Simulation summary

crystal	space group	system	theory	remark	result
CaSn2Sb	P4/mmm	-3% biaxial strain in the (001) plane	hybrid DFT (HSE06)	-	mean density of states in a window of roughly ±0.2 eV centred on E_F 0.453 states/eV per atom; average in-plane normal stress (+ tensile, − compressive) -2.615 GPa
LaTi2AlC	P4/mmm, no. 123	-	r2SCAN+SOC	doubtful: the cells may be in different spin or electronic states, so their differences needn't come from the stated change	mean density of states in a window of roughly ±0.2 eV centred on E_F 0.972 states/eV per atom
Ca2Cu3	P-3m1, no. 164	-	MS1	-	mean density of states in a window of roughly ±0.2 eV centred on E_F 0.515 states/eV per atom
PdPt2Bi2	R-3m, no. 166	+2% (0001) biaxial strain	DFT (r2SCAN)	-	mean density of states in a window of roughly ±0.2 eV centred on E_F 0.421 states/eV per atom; E_strain 8.562 meV per atom; average in-plane normal stress (+ tensile, − compressive) 3.066 GPa
molybdenum(III) oxide (Mo2O3)	R-3c, no. 167	[11-20] axis strained uniaxially by +0.5%	DFT (PBEsol)	-	mean density of states in a window of roughly ±0.2 eV centred on E_F 0.158 states/eV per atom; E_strain 0.256 meV per atom; uniaxial stress (+ tensile, − compressive) 1.537 GPa
Mg2AuCu	Fm-3m, no. 225	-	DFT (PBEsol)	-	mean density of states in a window of roughly ±0.2 eV centred on E_F 0.281 states/eV per atom; Fermi velocity averaged over the Fermi surface 11.98 10⁵ m/s; polycrystalline shear modulus in the Voigt-Reuss-Hill approximation 32.52 GPa; isotropic Young's modulus in the Voigt–Reuss–Hill (VRH) scheme 86.60 GPa; C11 100.3 GPa; C12 78.33 GPa
NbCr2C2	R-3m, no. 166	-	DFT (r2SCAN)	-	mean density of states in a window of roughly ±0.2 eV centred on E_F 0.903 states/eV per atom
silver indium selenide (AgInSe2)	R-3m, no. 166	-0.75% (11-20) biaxial strain	DFT (PBEsol)	-	mean density of states in a window of roughly ±0.2 eV centred on E_F 0.368 states/eV per atom; Fermi velocity averaged over the Fermi surface 4.738 10⁵ m/s; E_strain 0.767 meV per atom; average in-plane normal stress (+ tensile, − compressive) -0.811 GPa
Ni2PtMn	P4/mmm, no. 123	-	r2SCAN+SOC	-	mean density of states in a window of roughly ±0.2 eV centred on E_F 0.552 states/eV per atom; largest local magnetic moment (spin contribution) 3.762 μB; maximum magnitude of the site-projected orbital moment 0.040 μB
B19 TiPt	Pmma	+4.5% uniaxial strain along [001]	hybrid DFT (HSE06)	-	mean density of states in a window of roughly ±0.2 eV centred on E_F 0.700 states/eV per atom; Fermi velocity averaged over the Fermi surface 4.245 10⁵ m/s; E_strain 24.54 meV per atom; uniaxial stress (+ tensile, − compressive) 10.68 GPa
VNbWC3	I4mm, no. 107	-	DFT (PBEsol)	-	mean density of states in a window of roughly ±0.2 eV centred on E_F 0.480 states/eV per atom; polycrystalline shear modulus in the Voigt-Reuss-Hill approximation 206.3 GPa; isotropic Young's modulus in the Voigt–Reuss–Hill (VRH) scheme 512.2 GPa; C11 622.0 GPa; C12 266.5 GPa; C13 127.3 GPa
titanium nitride (TiN)	P63/mmc, no. 194	input structure in space group P63/mmc	SCAN	-	mean density of states in a window of roughly ±0.2 eV centred on E_F 0.485 states/eV per atom; Fermi velocity averaged over the Fermi surface 4.898 10⁵ m/s; relative energy (rocksalt phase = 0) 115.9 meV per atom
TiCuZnCd	Pmmm, no. 47	-	optB88-vdW	-	mean density of states in a window of roughly ±0.2 eV centred on E_F 0.869 states/eV per atom
NiCu3Al2	Cmmm, no. 65	-	r2SCAN+rVV10	-	mean density of states in a window of roughly ±0.2 eV centred on E_F 0.354 states/eV per atom
RhPt2Sn	P4/mmm, no. 123	-	rev-vdW-DF2	-	mean density of states in a window of roughly ±0.2 eV centred on E_F 0.623 states/eV per atom; Fermi velocity averaged over the Fermi surface 3.001 10⁵ m/s
BaSc2As2	I4/mmm, no. 139	-	DFT (r2SCAN)	-	mean density of states in a window of roughly ±0.2 eV centred on E_F 0.949 states/eV per atom; orientationally averaged unscreened plasma frequency 2.819 eV; bare in-plane plasma frequency ω_p,ab 2.709 eV; c-axis Drude plasma frequency 3.026 eV; orientation-averaged ρλ product 18.62 10⁻¹⁶ Ω m²; basal-plane ρλ 17.80 10⁻¹⁶ Ω m²
rutile NbO2	P42/mnm	on the lattice of MoO2	PBEsol+SOC	-	mean density of states in a window of roughly ±0.2 eV centred on E_F 0.750 states/eV per atom
Ga5N2AsSb2	R3m, no. 160	-	HISS	-	mean density of states in a window of roughly ±0.2 eV centred on E_F 0.102 states/eV per atom
ScTi3Ag4	I4mm	on the lattice of Zr3ScAg4	AM05	-	mean density of states in a window of roughly ±0.2 eV centred on E_F 0.816 states/eV per atom
Ir2PtAl4	R-3m, no. 166	-	DFT (r2SCAN)	-	mean density of states in a window of roughly ±0.2 eV centred on E_F 0.239 states/eV per atom
HfZrNbN2	R3m, no. 160	-	r2SCAN+SOC	-	mean density of states in a window of roughly ±0.2 eV centred on E_F 0.353 states/eV per atom
Ca6InGaO2	Fm-3m, no. 225	-	DFT (r2SCAN)	-	mean density of states in a window of roughly ±0.2 eV centred on E_F 0.669 states/eV per atom
TaPdCu4	F-43m	-	hybrid DFT (HSE06)	-	mean density of states in a window of roughly ±0.2 eV centred on E_F 0.422 states/eV per atom
BaCuGa	P4/nmm, no. 129	with the lattice vectors of BaPdGa	DFT (PBEsol)	-	mean density of states in a window of roughly ±0.2 eV centred on E_F 0.920 states/eV per atom; orientationally averaged unscreened plasma frequency 3.175 eV; bare in-plane plasma frequency ω_p,ab 3.674 eV; c-axis Drude plasma frequency 1.806 eV; orientation-averaged ρλ product 16.90 10⁻¹⁶ Ω m²; basal-plane ρλ 12.88 10⁻¹⁶ Ω m²
Ta4Mo3	P6/mmm, no. 191	with the lattice vectors of Ta4Cr3	DFT (PBEsol)	-	mean density of states in a window of roughly ±0.2 eV centred on E_F 0.884 states/eV per atom
Hf2Mn3Ir	R-3m	-1% biaxial strain in the (11-20) plane	HSEsol	not the ground state	mean density of states in a window of roughly ±0.2 eV centred on E_F 0.340 states/eV per atom; DOS spin polarization near E_F 13.12 %; largest local magnetic moment (spin contribution) 3.643 μB; E_strain 3.262 meV per atom; average in-plane normal stress (+ tensile, − compressive) -3.285 GPa
MgSc3Ru2	P4/mmm, no. 123	-	PBEsol+SOC	-	mean density of states in a window of roughly ±0.2 eV centred on E_F 0.613 states/eV per atom
NbCo2Cu	P4/mmm, no. 123	with the lattice vectors of NbRh2Cu	OFR2	-	mean density of states in a window of roughly ±0.2 eV centred on E_F 0.279 states/eV per atom; Fermi velocity averaged over the Fermi surface 3.353 10⁵ m/s; largest local magnetic moment (spin contribution) 0.000 μB
Hf2Al	P63/mmc, no. 194	with the lattice vectors of Nb2Al	DFT (r2SCAN)	-	mean density of states in a window of roughly ±0.2 eV centred on E_F 0.740 states/eV per atom; orientationally averaged unscreened plasma frequency 4.527 eV; bare in-plane plasma frequency ω_p,ab 4.001 eV; c-axis Drude plasma frequency 5.427 eV; orientation-averaged ρλ product 10.67 10⁻¹⁶ Ω m²; basal-plane ρλ 13.18 10⁻¹⁶ Ω m²
fluorite-type CoSi2	Fm-3m	+2% biaxial strain in the (001) plane	OFR2	-	mean density of states in a window of roughly ±0.2 eV centred on E_F 0.350 states/eV per atom; Fermi velocity averaged over the Fermi surface 7.269 10⁵ m/s; E_strain 6.745 meV per atom; average in-plane normal stress (+ tensile, − compressive) 4.580 GPa
NbTiS3Te	P3m1, no. 156	-	HSE06+D3(BJ)	-	mean density of states in a window of roughly ±0.2 eV centred on E_F 0.457 states/eV per atom; C11 80.01 GPa; C12 128.7 GPa; C13 6.15 GPa; C33 81.35 GPa; C44 16.19 GPa
ScAg5	P4/mmm	-	LDA (VWN)	-	mean density of states in a window of roughly ±0.2 eV centred on E_F 0.436 states/eV per atom